Computed values

Formula, Case, Method, Remark, Result
"bare θ-TaN(0001), ending in Ta", "surface Ta atom (bonded to H and 3 N, and to O of the adsorbate; level with the adsorbate-free surface's top heavy atom) beside reacted hexafluoroacetylacetone (enol) (split into C5HF6O2 (on Ta) and H (on Ta)), coverage 1.12 per nm²", PBEsol ΔSCF on r2SCAN+rVV10 geometries, "its lab check passed, but had no case like this; the surface is metastable, as it has a lower form; other products may be lower", core-level Ta 4f7/2 binding-energy shift (relative to the substrate's own line) -0.27 eV
the reaction ZrCp2Cl2* + H* → ZrCp2Cl* + HCl* on Al-terminated D023-ZrAl3(110), -, RPBE//rev-vdW-DF2, "the path's real top is probably higher; only an estimate, as no saddle converged", activation barrier from the separately adsorbed reactants 1.80 eV
amorphous indium gallium zinc oxide with an atomic ratio of In:Ga:Zn = 2:1:1, "O atom (bonded to 1 In, 2 Ga and 1 Zn; 2.78 Å from the defect) at an O vacancy (charge +2; the missing O was bonded to 2 In and 1 Ga; nearest metals In at 2.0 Å, In at 2.3 Å, Ga at 2.5 Å, In at 3.1 Å and In at 3.4 Å)", DFT (r2SCAN), such values missed their lab check; a learned potential made the glass; includes a lasting rearrangement of the glass, quadrupole coupling C_Q of ¹⁷O 2.51 MHz; field-gradient asymmetry η 0.67
a-InZnO (In:Zn = 1:5), "O atom (neighbours Zn at 1.92 Å (which has 4 O), Zn at 1.94 Å (4 O), Zn at 2.04 Å (4 O), Zn at 2.11 Å (5 O)), undefected host, quenched structure no. 5, broadening width 1 eV, energies corrected to reproduce the experimental peak in ZnO", r2SCAN with half a core hole, such values missed their lab check; a learned potential made the glass, onset of the O K-edge absorption (where the cross-section reaches 0.25 Mb) 531.90 eV; centroid of the O K-edge absorption (over 528 to 548 eV) 538.84 eV; peak energy of the O K-edge absorption (1st of 3 peaks) 534.2 eV; peak energy of the O K-edge absorption (2nd of 3 peaks) 537.0 eV; peak energy of the O K-edge absorption (3rd of 3 peaks) 545.3 eV